Simulation summary

Al3Se4 [R-3m, rhombohedral] by r2SCAN+rVV10 → formation energy from the elements -0.8 eV per atom
LiMnCrO4 [P4122], double counting: fixed, bands: r2scan, kelvin: 600, wavelength: 633 by r2SCAN+DMFT at 600 K with no U on the anions and a fixed double counting → 633 nm optical reflectivity within DMFT 21 %, optical absorption coefficient α at λ = 633 nm (DMFT) 3.2 per μm, photon energy at α = 5 × 10⁴ cm⁻¹ for an insulator in DMFT 1.1 eV, solar absorptance αs of the 200 nm insulating film (DMFT) 68 %
CuRhO2 [P6_3/mmc, hexagonal] by r2SCAN+U → density 7.02 g cm⁻³
CuAuGa2Te4 [Pc, monoclinic], temperature: 900, bands: hse06, carriers: holes, doping: 19 by AMSET without the carriers' screening of phonons (r2SCAN's bands fitted to HSE06's, with spin-orbit coupling) → AMSET-calculated hole mobility μh at 900 K 44 cm² V⁻¹ s⁻¹, AMSET-calculated p-type mobility at 900 K along the axis with the second-highest mobility 43 cm² V⁻¹ s⁻¹, ratio of POP to total scattering rate for holes in the pristine crystal at T = 900 K 91 %, hole POP scattering rate at 900 K (undoped crystal) 61.9 per ps, hole mobility at p = 10¹⁹ cm⁻³ and 900 K (AMSET) 38 cm² V⁻¹ s⁻¹, AMSET electrical conductivity at 900 K for a hole concentration of 10¹⁹ cm⁻³ 61 S/cm